First-principles data

compound	symmetry	system	method	bulk modulus [GPa]
Mo2InRbO8	P-3	-	r²SCAN	12
ZrYAsSe	R3m	-	r²SCAN	92
Ga3AgIr2Th3	P-62m	-	r²SCAN	122
Ba5O10H2	P1	-	r²SCAN	59
IrLaTe	Pnma	nonmagnetic calculation	r²SCAN	93
ScAgP2S6	P-31c	-	r²SCAN	21
W9H11	R-3m	-	r²SCAN	284
MoZnN2	P6_3mc	-	r²SCAN	259